When a Pca2_1 ZrO2 (110) slab in vacuum (8 cation layers) (polar axis c, with 4 H2O taken up on each face per 37 Å² cell) is calculated with LDA on r2SCAN+rVV10 geometries (remark: not checked against measurements; some molecules are loosely bound and turn easily; sensitive to the arrangement of H), the magnitude of the vacuum-level offset between the two faces is 0.00 eV.

We ran r2SCAN+rVV10 on a slab model of the antipolar orthorhombic Pbca HfO2 (001) surface (free-standing, 6 cation layers) (indexed on a 10.0 × 5.2 × 5.0 Å cell, with 5 H2O taken up on each face per 52 Å² cell) (remark: not checked against measurements; some molecules are loosely bound and turn easily; sensitive to the arrangement of H) and found that its magnitude of the vacuum-level offset between the two faces is 0.01 eV and its IE shift vs. bare film (from bulk E_v, avg. of both faces) is -1.54 eV.

We ran r2SCAN on r2SCAN+rVV10 geometries on a free-standing (211) film of 5 cation layers cut from antipolar orthorhombic (Pbca) Hf0.5Zr0.5O2 (indexed on a 10.0 × 5.2 × 5.1 Å cell, Hf and Zr in alternate planes, with 8 H2O taken up on each face per 90 Å² cell) (remark: not checked against measurements; some molecules are loosely bound and turn easily; sensitive to the arrangement of H) and found that its magnitude of the vacuum-level offset between the two faces is 0.23 eV.